Simulation summary

As measured, unstrained SnBr2 (Pnma) has a band gap of 3.4 eV.
Task: estimate the optB88-vdW result for monoclinic SnBr₂ (space group C2/m, no. 12) (on the lattice of SnCl2).
Answer: calculated E_g (direct) 1.670 eV

Task: estimate the evGW0@r2SCAN result for rhombohedral Ga₂InBP₄ (space group R3m, no. 160).
Answer: calculated E_g (direct) 0.968 eV